Simulation summary

tetragonal ordered Zr0.5Ti0.5N (I41/amd) was studied in r²SCAN, where its mean Bader basin volume (Zr) equals 10.7 Å³, its mean Bader basin volume (Ti) equals 8.5 Å³ and its mean Bader basin volume (N) equals 12.2 Å³.
Within r2SCAN+U, monoclinic Li2FeCr(PO4)2 (P21/m) is found to have a mean Bader basin volume (Li) of 3.1 Å³, a mean Bader basin volume (Fe) of 10.1 Å³, a mean Bader basin volume (Cr) of 10.8 Å³, a mean Bader basin volume (P) of 2.8 Å³ and a mean Bader basin volume (O) of 14.4 Å³.